Simulation summary

crystal  space group  case  theory  remark  result
Y3ZrIr8  Cm  V_Ir× center (site 2 of 4), supercell size: 36 atoms  r²SCAN  doubtful: the average over energy may be far from the value at the Fermi level itself, and can even change the other way  density of states within about 0.4 eV of the Fermi level 0.697 states/eV per atom
MoO3-II  -  Lu_Mo center, 1 of 8 replaced  rVV10  -  net spin moment of the cell 3 μB; largest spin moment on one atom 1.350 μB
Bi2AsTe  R-3m  -  GGA-PBEsol  -  formation energy -0.05 eV per atom
MgCr5Te6Se2  R3m  -  SevenNet-0 (machine-learned potential)  -  volume 26.0 Å³ per atom